{"compound": "Si self-diffusion along the Σ9 (114)[1-10] symmetric tilt grain boundary in diamond-cubic Si", "system": "charge 0", "method": "HSE06", "remark": "not checked against measurements", "formation energy of the Si vacancy [eV]": 2.86, "formation energy of the Si self-interstitial [eV]": 2.41}